Simulation summary

r²SCAN run on Rb₂Ag₂SeTe (P-6m2), point defect Cu_{Ag} (next to 3 Te), 1 in 8 finished: substitutional energy = 0.11 eV
r²SCAN run on Ta₄Nb₃(0001) surface (R-3m), 13.2 Å film finished: average distance from each atom to its closest neighbor = 2.722 angstrom, separation of the film's two opposite outermost atomic planes = 11.60 angstrom, separation of the closest pair of atoms = 2.531 angstrom
LDA+U run on Ca₂ZnO₃ (Immm) finished: atomic volume = 11.8 A^3/atom
GGA-PBEsol run on MgHg3Te4 (Pmn21), neutral Te vacancy (site 1 of 3), 32-atom cell, from the pure elements finished: defect formation enthalpy ΔH_f = 1.58 eV
r²SCAN run on BaScZn₂(110) surface (P4/mmm), 7.5 Å film finished: surface energy = 0.69 J m⁻²
GGA-PBEsol run on CaPtAl₄(110) surface (Cmcm), 4.0 Å film (remark: doubtful) finished: N(E) within ~0.2 eV of E_F = 0.587 states/eV per atom
r²SCAN+D3(BJ) run on MgCdZnSe₃ (P3m1), point defect In_{Zn} (site 2 of 2), 1 in 6 (remark: doubtful: the moment doesn't fit the electron count, so bands are partly filled on this k-mesh) finished: total magnetization of the cell = 0.778 μB, largest single-site spin moment (m_max) = 0.188 μB
HSE06+D3 run on TaMoReSe6 (Cm), sheet, 2 layers finished: theoretical smallest direct gap = 1.468 eV
LDA run on K₃Cu₃As₂ (R-3m), point defect Cu_{As}[0], 32-atom cell finished: theoretical widest DOS gap near the Fermi level E_F = 0.498 eV, theoretical energy separation between the highest filled and lowest empty states = 0.498 eV
SCAN run on Na₅AuBr₂Cl₂ (C2/m) (remark: doubtful: it includes the strain energy of another functional's geometry) finished: formation energy = -1.62 eV atom⁻¹
LDA run on SrIn₂I₄ (C2/m), point defect Te_{I} (3-fold site), 1 in 20 (remark: doubtful: the moment doesn't fit the electron count, so bands are partly filled on this k-mesh) finished: total magnetization of the cell = 0.744 μB, largest single-site spin moment (m_max) = 0.127 μB
GGA-PBEsol run on La₃Au₂Ag₃ (P-62m), point defect Hᵢ[0], 24-atom cell finished: N(E) within ~0.4 eV of E_F = 0.691 states/eV per atom